{"formula": "Hg3UF6", "sg": "P-31m", "xc": "r2SCAN+rVV10", "nearest-neighbour bond length d(U–F) [Å]": 2.08, "distance between nearest mercury atoms [Å]": 2.92}
{"formula": "CaAgSF", "sg": "P4/nmm, No. 129", "xc": "r2SCAN meta-GGA", "nearest-neighbour bond length d(Ca–F) [Å]": 2.35, "nearest-neighbour bond length d(Ag–S) [Å]": 2.69}
{"formula": "SmOs2Si2", "sg": "I4/mmm, No. 139", "xc": "r2SCAN meta-GGA", "nearest-neighbour bond length d(Os–Si) [Å]": 2.39, "nearest-neighbour bond length d(Sm–Os) [Å]": 3.21}
{"formula": "SrYSe2", "sg": "R-3m, No. 166", "xc": "r2SCAN+rVV10", "nearest-neighbour bond length d(Y–Se) [Å]": 2.90, "nearest-neighbour bond length d(Sr–Se) [Å]": 3.06}
{"formula": "CaLa2Ta2N6", "sg": "I4/mmm, No. 139", "xc": "r2SCAN meta-GGA", "nearest-neighbour bond length d(Ta–N) [Å]": 1.92, "nearest-neighbour bond length d(La–N) [Å]": 2.50, "nearest-neighbour bond length d(Ca–N) [Å]": 2.62}
{"formula": "LiCo2P3O10", "sg": "P21/m", "xc": "r2SCAN+U", "nearest-neighbour bond length d(P–O) [Å]": 1.50, "nearest-neighbour bond length d(Li–O) [Å]": 1.98, "nearest-neighbour bond length d(Co–O) [Å]": 2.06}
{"formula": "CsGdTe2", "sg": "R-3m, No. 166", "xc": "r2SCAN+rVV10", "nearest-neighbour bond length d(Gd–Te) [Å]": 3.13, "nearest-neighbour bond length d(Cs–Te) [Å]": 3.78}
{"formula": "Tl2Mn3F8", "sg": "C2/m", "xc": "r2SCAN+U", "nearest-neighbour bond length d(Mn–F) [Å]": 2.10, "nearest-neighbour bond length d(Tl–F) [Å]": 2.62}
{"formula": "Na2Rh2NpS6", "sg": "C2/m, No. 12", "xc": "r2SCAN meta-GGA", "nearest-neighbour bond length d(Rh–S) [Å]": 2.40, "nearest-neighbour bond length d(Np–S) [Å]": 2.67, "nearest-neighbour bond length d(Na–S) [Å]": 2.80}
{"formula": "MnTcO4Br", "sg": "C2/m, No. 12", "xc": "r2SCAN+U", "nearest-neighbour bond length d(Tc–O) [Å]": 1.71, "nearest-neighbour bond length d(Mn–O) [Å]": 2.17, "nearest-neighbour bond length d(Mn–Br) [Å]": 2.59}
{"formula": "LaCo2Ni3", "sg": "Pmma, No. 51", "xc": "r2SCAN meta-GGA", "nearest-neighbour bond length d(Co–Ni) [Å]": 2.36, "distance between nearest nickel atoms [Å]": 2.48, "nearest-neighbour bond length d(La–Co) [Å]": 2.86}
{"formula": "RbAgPtCl6", "sg": "P312, No. 149", "xc": "r2SCAN+rVV10", "nearest-neighbour bond length d(Pt–Cl) [Å]": 2.33, "nearest-neighbour bond length d(Ag–Cl) [Å]": 2.73, "nearest-neighbour bond length d(Rb–Cl) [Å]": 3.22}
{"formula": "Rb2MnNp2S6", "sg": "C2/m", "xc": "r2SCAN+rVV10", "nearest-neighbour bond length d(Mn–S) [Å]": 2.63, "nearest-neighbour bond length d(Np–S) [Å]": 2.70, "nearest-neighbour bond length d(Rb–S) [Å]": 3.30}
{"formula": "Ca3AgGa3", "sg": "C2/m, No. 12", "xc": "r2SCAN meta-GGA", "distance between nearest gallium atoms [Å]": 2.55, "nearest-neighbour bond length d(Ag–Ga) [Å]": 2.64, "nearest-neighbour bond length d(Ca–Ag) [Å]": 3.18, "nearest-neighbour bond length d(Ca–Ga) [Å]": 3.19}
{"formula": "YbPuGe2O7", "sg": "C2, No. 5", "xc": "r2SCAN meta-GGA", "nearest-neighbour bond length d(Ge–O) [Å]": 1.75, "nearest-neighbour bond length d(Yb–O) [Å]": 2.24, "nearest-neighbour bond length d(Pu–O) [Å]": 2.28}
{"formula": "Sr3Ag2Fe2O5S2", "sg": "I4/mmm, No. 139", "xc": "r2SCAN meta-GGA", "nearest-neighbour bond length d(Fe–O) [Å]": 1.87, "nearest-neighbour bond length d(Sr–O) [Å]": 2.53, "nearest-neighbour bond length d(Ag–S) [Å]": 2.69}
{"formula": "YRhAg2", "sg": "P4/mmm, No. 123", "xc": "r2SCAN meta-GGA", "distance between nearest silver atoms [Å]": 2.83, "nearest-neighbour bond length d(Y–Rh) [Å]": 2.83}
{"formula": "La3IrGa3Si2", "sg": "P-62m, No. 189", "xc": "r2SCAN meta-GGA", "nearest-neighbour bond length d(Ir–Ga) [Å]": 2.71, "nearest-neighbour bond length d(Ga–Si) [Å]": 2.90, "nearest-neighbour bond length d(La–Ir) [Å]": 2.97}
{"formula": "C22H10F6", "sg": "P21/c, No. 14", "xc": "r2SCAN+rVV10", "nearest-neighbour bond length d(C–H) [Å]": 1.08, "nearest-neighbour bond length d(C–F) [Å]": 1.33, "distance between nearest carbon atoms [Å]": 1.36}
{"formula": "K2PaMoO6", "sg": "I4/mmm, No. 139", "xc": "r2SCAN meta-GGA", "nearest-neighbour bond length d(Mo–O) [Å]": 1.88, "nearest-neighbour bond length d(Pa–O) [Å]": 2.13, "nearest-neighbour bond length d(K–O) [Å]": 2.94}
{"formula": "Ra3Mn2S6", "sg": "I4/mmm, No. 139", "xc": "r2SCAN+rVV10", "nearest-neighbour bond length d(Mn–S) [Å]": 2.33, "nearest-neighbour bond length d(Ra–S) [Å]": 3.25}
{"formula": "La2Ru3IrGe4", "sg": "P-4m2", "xc": "r2SCAN meta-GGA", "nearest-neighbour bond length d(Ru–Ge) [Å]": 2.43, "nearest-neighbour bond length d(Ir–Ge) [Å]": 2.46, "nearest-neighbour bond length d(La–Ru) [Å]": 3.31}
{"formula": "LaGaI4", "sg": "C2/m", "xc": "r2SCAN+rVV10", "nearest-neighbour bond length d(La–I) [Å]": 3.11, "nearest-neighbour bond length d(Ga–I) [Å]": 3.24}
{"formula": "Ca3Pd4Si2", "sg": "C2/m", "xc": "r2SCAN meta-GGA", "nearest-neighbour bond length d(Pd–Si) [Å]": 2.34, "nearest-neighbour bond length d(Ca–Pd) [Å]": 2.97}